crystal  space group  case  experiment  method  result
TiO  P-62m  -  -  WC  calculated band gap 0.0 eV
(001) intermetallic Co2Cu2Al surface  I4/mmm, tetragonal  7.3 Å slab  -  GGA-PBE  density of states within about 0.2 eV of the Fermi level 1.232 states/eV per atom; spin polarisation near the Fermi level -73.24 %; largest spin moment on one atom 0.770 μB
3C-SiC  -  -  band gap 2.39 eV (3C)  r2SCAN meta-GGA  calculated widest gap near the Fermi level 1.727 eV; calculated gap between filled and empty levels 1.727 eV
PtNiSi2  Pmn21  Pd substituting for Ni, 1 in 8  -  r2SCAN meta-GGA  density of states within about 0.4 eV of the Fermi level 0.276 states/eV per atom